Simulation summary

We ran optPBE-vdW on ScRuNiZn in Pmmm and found that its theoretical bandgap is 0.00 eV.
When zircon scandium vanadate is calculated with PET-OMAD-S (machine-learned potential), the average κL at 300 K is 3.703 W m-1 K-1, the in-plane (⊥ c) lattice thermal conductivity at 300 K is 3.652 W m-1 K-1, the c-axis component of the lattice thermal conductivity tensor at 300 K is 3.803 W m-1 K-1 and the average lattice thermal conductivity of the isotopically pure crystal at 300 K is 3.706 W m-1 K-1.
We ran SCAN on trigonal Zr3Hf2AlC2 in P3m1, trigonal and found that its E_f is -0.67 eV atom⁻¹.
When cubic Y3GaN in Pm-3m, cubic is calculated with SCAN, the E_f is -1.14 eV atom⁻¹.
When cubic Ca2PdRh in Fm-3m, cubic is calculated with LDA, the density of electronic states g(E) within roughly 0.2 eV on either side of the Fermi level is 0.359 states/eV per atom.
We ran r2SCAN-L on Pt3Al in P-6m2 and found that its theoretical bandgap is 0.00 eV.
We ran GGA-PBEsol on Zn4Hf3SnO12 in P-1 (remark: doubtful: the cell and its end members may not have kept one structure) and found that its ΔE_mix vs. Pnma ZnHfO3 and Pnma ZnSnO3 is -0.068 meV per atom.
We ran HSE on BaNiBiO6 in P312 and found that its theoretical bandgap is 0.00 eV.